{"formula": "GaAlSb2", "sg": "P-4m2", "case": "B on Al's site, an ordered alloy", "xc": "r2SCAN+rVV10", "Bader charge of the B atom (defect charge 0) [e]": -0.32}
{"formula": "Aurivillius-phase SrBi2Ta2O9", "sg": "Cmc21, No. 36", "case": "B_Sr", "xc": "r2SCAN meta-GGA", "Bader charge of the B atom (defect charge +1) [e]": 2.39}